At the r2SCAN level, the Mg-Ag-Au-Zn compound Mg3Ag3AuZn2 (#189) shows a volume-specific absorption cross-section σ_abs/V of a small sphere in H₂O (400–700 nm) of 13 μm²/μm³ and a volume-specific absorption cross-section σ_abs/V of a small sphere in H₂O (700–1350 nm) of 2.0 μm²/μm³.
At the r²SCAN+rVV10 level, gold tin telluride (AuSn3Te4) (#160) shows a volume-specific absorption cross-section σ_abs/V of a small sphere in H₂O (400–700 nm) of 11 μm²/μm³ and a volume-specific absorption cross-section σ_abs/V of a small sphere in H₂O (700–1350 nm) of 3.0 μm²/μm³.